Q: What does LDA give for Ni2GeO4 (Fd-3m) (-0.75% biaxial strain in the (001) plane)?
A: The theoretical E_gap is 0.48 eV.

Q: What does PET-OMAD-S (machine-learned potential) give for rock-salt InN (Fm-3m)?
A: The longitudinal wave velocity of the polycrystalline aggregate is 5.988 km/s, the polycrystalline transverse sound velocity is 3.424 km/s and the Debye temperature from elastic constants is 487.1 K.
When InN (P63mc) is measured, the Debye temperature is 660 K (calorimetric, fit over narrow temperature range, heat capacity Debye fit).

Q: What does HSE06@PBE give for SnGe3Se2Te2 (Pm) (-0.5% biaxial strain in the (001) plane)?
A: The theoretical E_gap is 0.57 eV.

Task: estimate the PW91 result for Ba3ZrTi2O9 (Cmmm) (-1.6% uniaxial strain along [100]) (remark: doubtful: the result may have an error that comes from the set-up or the analysis).
Answer: CBM effective mass 0.62 m₀

Q: What does GGA-PBEsol give for alpha-quartz SiO2 (P3221)?
A: The CBM effective mass is 1.23 m₀.
Experimentally, SiO2 (amorphous) has an electron mass of 0.5 m_e (film, tunnelling effective mass, thermally grown thin oxide, Fowler-Nordheim tunnelling).

Task: estimate the PBE+U result for Mn5PrSr4O15 (C2/m, No. 12).
Answer: lattice parameter along the a axis 16.47 angstrom, unit-cell edge length b 5.480 angstrom, c-axis length 6.712 angstrom and lattice parameter β (conventional cell) 105.9 deg

Task: estimate the r²SCAN result for Li3N (P6/mmm, No. 191) (+2% biaxial strain in the (0001) plane, other dimensions held).
Answer: theoretical minimum vertical band gap 1.644 eV

Task: estimate the GGA-PBEsol result for InBP2 (P3m1) (remark: doubtful).
Answer: E_f 0.15 eV per atom